Simulation summary

We ran PET-OMat-S (machine-learned potential) on NiPt2B3 (space group C2/m) and found that its transverse sound velocity vt of the polycrystalline aggregate is 2.152 km s⁻¹ and its elastic-constant Debye temperature TD is 325.5 K.
When Nb₅Fe (space group No. 123) is calculated with DFT (PBEsol), the transverse sound velocity vt of the polycrystalline aggregate is 2.163 km s⁻¹ and the elastic-constant Debye temperature TD is 287.5 K.